Computed values

Crystal, System, Theory, "Distance from the C atom to its nearest neighbour, Se (charge +2) [Å]", "Distance from the C atom to its nearest neighbour, Se (charge 0) [Å]", "Distance from the C atom to its nearest neighbour, Se (charge -1) [Å]", "Distance from the C atom to its nearest neighbour, As (charge -2) [Å]"
monoclinic As2Se3, C(i), r2SCAN+rVV10, 1.83, 1.78, 1.83, 1.87